DFT results

Within DFT (PBEsol), the band of the antisymmetric Mo-B stretch of B bonded to four Mo (mixed with the antisymmetric stretch of H bonded to B and Mo; one mode per cell) at the reacting site after the step BH3 → BH2* + H* on bare Mo(110) (1.1 nm² cell) (remark: not checked against measurements; the product may have lower forms) is found to have an infrared intensity (per cell, field normal to the surface) of 0.0 km/mol.
Within HSE06-D3(BJ), the band of the bend of OH bonded to Hf and Si (one mode per cell) at the reacting site after the step O-HfCl3* + H2O2 → O-HfCl2(OOH)* + HCl (earlier: HfCl4 binds at O-H and loses Cl as HCl) on hydroxylated α-cristobalite SiO2(101) (single silanols, 4.9 OH/nm²) (simulation cell of 1.6 nm²) (remark: not checked against measurements; the product may have lower forms) is found to have an infrared intensity (per cell, field normal to the surface) of 120 km/mol.
Within DFT (PBEsol), the band of the symmetric Si-H stretch of SiH3 bonded to Ge (one mode per cell) at the reacting site after the step SiH4(g) → SiH3* + H* (at the two atoms of one dimer (bare Ge and bare Ge)) on otherwise Cl-covered Ge(001)-2×1 (2.6 nm² cell) (remark: not checked against measurements; the product may have lower forms) is found to have an infrared intensity (per cell, field normal to the surface) of 7.7 km/mol.
The band of the S-H stretch of weakly hydrogen-bonded SH2 bonded to Zn (the lower in wavenumber of 2 such; one mode per cell) at the reacting site before the step S-H* + HfCl4 → S-HfCl3* + HCl on cubic (zinc-blende) ZnS(110) with H2S adsorbed two-thirds molecularly and one-third dissociatively as SH and H, at one molecule per surface Zn site (simulation cell of 1.2 nm²) was studied in DFT (PBEsol) (remark: not checked against measurements), where its infrared intensity (per cell, field normal to the surface) equals 34 km/mol.